gas-phase dissociative ionization e⁻ + FeCpCl(CO) → FeCpCl⁺ + CO + 2 e⁻ by B2GP-PLYP-D3(BJ)//ωB97X-D3(BJ) (remark: not checked against measurements; a ground state's spin is unsure) → thermochemical threshold E_th(0 K) 8.89 eV
Al on Hf's site in a stack of amorphous HfO2 between TaN(001) electrodes with 4.8 more O per nm², in the a-HfO2 dielectric, 9.7 Å from the terminating plane of the electrode at interface 1, first shell of 7 O, density per area 8.0×10¹³ cm⁻² by LAK (remark: one site in one model; includes a wider rearrangement of the stack; not checked against measurements) → defect formation energy with E_F at the electrode's Fermi level, referenced to bulk fcc Al and hcp Hf 0.25 eV
wurtzite GaN with Lu on 33.3% of the cation sites, (0001) film at +1% biaxial strain, one quasi-random Ga32Lu16N48 cell by DFT (PBEsol) (remark: not checked against measurements) → kt2 (electromechanical coupling) 14.1 %
vapor-phase oxidative addition (OA) step Ru(CO)3 + N2H4 → Ru(NH2)2(CO)3 by ωB97M-V//ωB97X-D3(BJ) (remark: this method missed its lab check on transition metals' reaction enthalpies) → ΔH_rxn at 298 K -231.8 kJ/mol, ΔG_r at 1 bar and 100 °C -167.7 kJ/mol, ΔG_r at 1 bar and 200 °C -150.6 kJ/mol, ΔG_r at 1 bar and 300 °C -134.0 kJ/mol, ΔG_r at 1 bar and 400 °C -117.6 kJ/mol
amorphous Al2O3 with 7.2 OH per nm², reaction MoCl5 → MoCl4* + Cl* at a full inhibitor layer of trichloro(propyl)silane (bound by Si(nPr)Cl3 + H* → SiC3H7Cl2* + HCl; 2.7 per nm²), 1.11 nm² cell, gas at 10 Pa by transition-state theory on optB88-vdW//r²SCAN+rVV10 (remark: not checked against measurements; from a constrained structure, not a true saddle; in the adsorbed product the ligand only bridges to the surface; one patch of a glass that a learned potential made; the product can fall back, so it assumes a further step that takes 1 s; the slab has a lower form; with estimated vibrations) → log10 of the net turnover frequency in s⁻¹ at 250 °C, neglecting competing reactions -16.2, log10 of the net turnover frequency in s⁻¹ at 400 °C, neglecting competing reactions -15.7, log10 of the net turnover frequency in s⁻¹ at 550 °C, neglecting competing reactions -15.3
wurtzite GaN with In on 16.7% of the cation sites, stress-free, one quasi-random Ga40In8N48 cell by hybrid DFT (HSE06) (remark: this method missed its lab check) → computed energy band gap (counting any defect levels) 2.61 eV
polar orthorhombic (Pca21) HfO2 with Ba on 6.25% of the cation sites and compensating vacancies on 3.12% of the O sites, (001) film at +2% biaxial strain, one quasi-random Hf30Ba2O62 cell, single domain, axis 1 the long one and 3 along the polarization as counted from fluorite by DFT (PBEsol) (remark: not checked against measurements) → piezoelectric modulus e33 -2.14 C m⁻², piezoelectric modulus e31 -3.06 C m⁻², piezoelectric modulus e32 -2.37 C m⁻², piezoelectric modulus e15 -0.91 C m⁻², piezoelectric modulus e24 0.15 C m⁻²
gas-phase reaction MoCpEt(CO)3 + SiH4 → MoCpH(CO)3 + SiH3Et by ωB97M-V//PBE0-D3(BJ) (remark: not checked against measurements; oxidative addition wasn't searched) → one-step enthalpic barrier at 298 K, measured from the isolated reactants 279.1 kJ/mol, one-step Gibbs activation energy at 298 K and 1 bar with respect to the free reactants 321 kJ/mol, one-step Gibbs activation energy at 500 K and 1 bar with respect to the free reactants 351 kJ/mol, one-step Gibbs activation energy at 700 K and 1 bar with respect to the free reactants 380 kJ/mol
NiSi in Pnma, suspended 0.42 nm diameter [100]-oriented nanowire, 6-atom Ni3Si3 repeat unit by DFT (r2SCAN) (remark: partly reconstructed from the ideal cut) → mean relative bond-length change Δd/d_0 on relaxing the ideal bulk-truncated structure -1.6 %, greatest width of the nanowire between atomic centres 3.3 Å
BH2/W(110) by r²SCAN+rVV10//rev-vdW-DF2 (remark: the same calculation in rev-vdW-DF2 missed its lab check) → reaction energy of formation from gaseous BH3 and gaseous H2 -2.96 eV
reaction Ir(CH2CHCHCH2)(Cp)* + O* → Ir(cyclo[CCHCHCHCH])(CH2CHCHCH2)* + OH* on Ir(111) by RPBE//rev-vdW-DF2 (remark: a lower path, on which other bonds change too, may exist) → activation barrier from reactants adsorbed at infinite separation 0.71 eV
bare Cu(111), reaction C2H5* + H2 → C2H6 + H* at a full inhibitor layer of iodoethane (bound by EtI → C2H5* + I*; 2.7 per nm²), 1.48 nm² cell, gas at 10 Pa by transition-state theory on r²SCAN+rVV10 (remark: this method missed its lab check on layers' densities and losses) → decadic logarithm of the rate constant for release of the gaseous product from the surface in s⁻¹ at 250 °C 11.1, log10 of the reactive sticking probability at 250 °C -6.6
orthorhombic Pbcn (non-polar) Hf0.5Zr0.5O2 doped with W at a 12.5% cation-site fraction, charge balanced by cation vacancies at a 6.25% cation-site fraction, stress-free, Zr14Hf12W4O64 SQS supercell, one configuration by DFT (r2SCAN) (remark: not checked against measurements; the polar phase is strongly distorted) → energy above the polar orthorhombic phase (Pca2_1) -11.0 meV per formula unit
gaseous Li(MeCp), name: (methylcyclopentadienyl)lithium by ωB97M-V//ωB97X-D3(BJ) (remark: not checked against measurements) → IP_vert 7.68 eV, ionization energy (adiabatic) 7.24 eV
O in place of one Ti atom in the top plane of the Si/Ti-terminated C54-TiSi2(131) surface, lattice constants ordered a < b < c, oxygen displaced from the site upon relaxation by RPBE on rescaled rev-vdW-DF2 geometries (remark: the same calculation in rev-vdW-DF2 missed its lab check on pure metals; metastable, as the impurity lies lower away from the site) → E_f(O_Ti) referenced to H2O(g) − H2(g) and solid Ti 0.97 eV, E_segr from a like site at 4.6 Å depth to this site (negative if exothermic) -2.74 eV
the aqueous equilibrium [Ca(H2O)9]²⁺ ⇌ [Ca(OH)(H2O)6]⁺ + 2 H2O + H⁺ by LC-ωPBE-D3(BJ)/SMD//B3LYP-D4 with no outer waters and a literature proton hydration energy (remark: the same calculation in ωB97M-V/SMD missed its lab check; the method's mean absolute error on like measurements is 4.1 log units) → acid ionization constant (pK_a) at 25 °C 10.7
Si(001) 2×1 surface, H-terminated away from the reaction site, with one Sn atom in the nearest top-layer site of the same kind not bonded to the reaction site, reaction Cl* + H* → HCl(g) (recombinative desorption) at the two atoms of one dimer (Si-Cl and Si-H), A = 2.36 nm² per surface cell by RPBE//r²SCAN+rVV10 (remark: r2SCAN+rVV10 missed its lab check on barriers; no saddle was found) → activation energy E_a 2.48 eV
the gas-phase reaction Al(CH3O)I2 → AlHI2 + HCHO by ωB97M(2)//PBE0-D3(BJ) (remark: the same calculation in ωB97M-V missed its lab check on main-group barriers; the saddle lies below the separated products) → ΔH‡(298 K), single step 183.9 kJ/mol
amorphous InGaZnO4 of low density (5.24 g/cm³), O atom (bonded to 1 Ga and 2 Zn; 3.37 Å from the defect) at an O vacancy (charge 0; the missing O was bonded to 2 In and 2 Zn; nearest metals In at 2.1 Å, In at 2.1 Å, Zn at 2.5 Å, Zn at 2.6 Å and Ga at 3.7 Å) by DFT (r2SCAN) (remark: such values missed their lab check; a learned potential made the glass; includes a lasting rearrangement of the glass) → nuclear quadrupole coupling constant C_Q of ¹⁷O 4.78 MHz, asymmetry η_Q of the quadrupole coupling tensor 0.34
clean (0001) surface of ruthenium, tetrakis(dimethylamido)hafnium adsorbed on a full inhibitor layer of ethanethiol (bound by EtSH → C2H5S* + ½ H2; 6.3 per nm²), less one molecule per cell,, A = 1.57 nm² per cell by rev-vdW-DF2//r²SCAN+rVV10 (remark: not checked against measurements) → molecular adsorption energy (negative if bound) -0.55 eV
neutral C atom interacting with a neutral Ag atom in vacuum, lowest electronic state found, relative to the separated-atom limit by scalar-relativistic CCSD(T) (remark: not checked against measurements) → interaction energy ΔE_int at 1 Å 37.56 eV, interaction energy ΔE_int at 1.1 Å 22.64 eV, interaction energy ΔE_int at 1.2 Å 13.42 eV, interaction energy ΔE_int at 1.3 Å 7.579 eV, interaction energy ΔE_int at 1.4 Å 3.882 eV, interaction energy ΔE_int at 1.5 Å 1.535 eV
unsupported 8-cation-layer HfO2 (112) slab cleaved from the tetragonal P42/nmc phase, top and bottom surfaces each with 3 HF added per 36 Å², Miller indices of the 3.6 × 3.6 × 5.2 Å cell by one-shot HSE06 on r²SCAN+rVV10 orbitals and geometries (remark: this method missed its lab check; it may have no barrier to the lower form; sensitive to the arrangement of H; only metastable; the k-mesh can miss a band edge) → ionisation energy I from bulk E_v (mean of top and bottom faces) 8.64 eV
amorphous AuAl2, melt-quenched, atoms at rest by r²SCAN + Kubo-Greenwood on PBEsol geometries (remark: this method missed its lab check on glasses; a learned potential made the glass) → ρ_0 82.2 micro-ohm cm
gas-phase dissociative electron attachment e⁻ + BMe2I → BMeI⁻ + CH3 by PBE0-D3(BJ)//ωB97X-D3(BJ) (remark: not checked against measurements) → thermochemical threshold E_th(0 K) 3.49 eV
otherwise H-covered GaN(0001), reaction NH2* + H* → NH3(g) (recombinative desorption) at two neighbouring top atoms (In-NH2 and Ga-H), H on three top atoms in four, 1.05 nm² cell by HSE06-D3(BJ)//r²SCAN+rVV10 (remark: r2SCAN+rVV10 missed its lab check on barriers; the surface rearranged as it relaxed) → activation energy E_a 2.11 eV, reverse barrier from the adsorbed products 1.87 eV, overall energy barrier including desorption (largest rise from any state to a later one) 2.15 eV
amorphous In-Ga-Zn-O (In:Ga:Zn = 1:1:2), O atom (bonded to 1 In, 1 Ga and 2 Zn; 3.79 Å from the defect) at an O vacancy (charge +2; the missing O was bonded to 2 In and 2 Zn; nearest metals Zn at 2.0 Å, In at 2.4 Å, In at 2.4 Å, Zn at 3.0 Å and Ga at 3.4 Å) by DFT (r2SCAN) (remark: not checked against measurements; a learned potential made the glass; includes a lasting rearrangement of the glass; without the cell's charged background, about 0.2 eV higher per unit of positive charge; with the core hole its sign may differ) → initial-state O 1s binding energy relative to the average for oxygen in the defect-free film 0.21 eV, initial-state ΔBE(O 1s) vs. the same atom without the defect -0.02 eV
gas-phase ligand-exchange reaction Ga(CH3)3 + SiH3N(CH3)2 → Ga(N(CH3)2)(CH3)2 + SiH3CH3 by ωB97X-D3(BJ) → Δ_rS(298 K, 1 bar) -23.8 J/(mol K), ΣZPE(products) − ΣZPE(reactants) 2.4 kJ/mol
a-SiO2 (4.1 OH/nm²), reaction [C6H4N3]* + Mo(CO)6 → [C6H4N3]Mo(CO)5* + CO at a full inhibitor layer of benzotriazole (bound by benzotriazole + OH* → C6H4N3* + H2O; 2.1 per nm²), 1.45 nm² supercell, gas pressure 10 Pa by transition-state theory on HSE06-D3(BJ)//r²SCAN+rVV10 (remark: not checked against measurements; an unconfirmed saddle; one patch of a glass that a learned potential made; the slab has a lower form; with estimated vibrations) → log10(k/s⁻¹) from the adsorbed state at 250 °C -2.8
the reaction Ti(N(CH3)2)2Cl2(g) + Al(CH3)3(g) + 3/2 H2(g) → TiAl(s) + 2 CH3NCH2(g) + 3 CH4(g) + 2 HCl(g) by CCSD(T) with measured sublimation enthalpies and rev-vdW-DF2's formation energy of the solid → enthalpy of reaction at 298 K 3.06 eV
the gas-phase dissociative electron attachment e⁻ + ReO2H → ReO2⁻ + H by ωB97M-V//ωB97X-D3(BJ) (remark: not checked against measurements; a ground state's spin is unsure) → thermochemical threshold E_th(0 K) 0.72 eV
P42/nmc tetragonal Hf0.5Zr0.5O2, Be on 3.12% of cation sites, compensating O vacancies on 1.56% of O sites, in-plane lattice fixed to the polar phase's (111) plane at +2% biaxial strain, most stable orientation of this phase, one Zr16Hf15BeO63 special quasirandom structure by r²SCAN+rVV10 (remark: the tetragonal cell is distorted, and is tetragonal only on average) → average volume per cation 33.74 Å3, average in-plane normal stress, (σ_1 + σ_2)/2, tension positive 3.1 GPa
In-doped m-ZrO2 (P21/c), 6.25 cat% In, with 1.56% compensating O vacancies, in-plane lattice fixed to the polar phase's (001) plane at +2% biaxial strain, most stable orientation of this phase, one Zr30In2O63 special quasirandom structure by DFT (LDA) (remark: not checked against measurements) → computed energy band gap (counting any defect levels) 3.32 eV